Calculated properties

compound; case; method; remark; nuclear quadrupole interaction constant C_Q(¹¹⁵In) [MHz]
amorphous InGaZnO4 (cooled at 270 K/ps); "In atom (bonded to 6 O; to 5 O without the defect; 2.74 Å from the defect) at interstitial H (charge +1; as a hydroxyl; nearest metals In at 2.7 Å, Zn at 2.8 Å, In at 2.8 Å, In at 3.1 Å and In at 3.1 Å)"; LAK on r2SCAN geometries; "such values missed their lab check, which had only other elements; a learned potential made the glass; includes a lasting rearrangement of the glass"; 246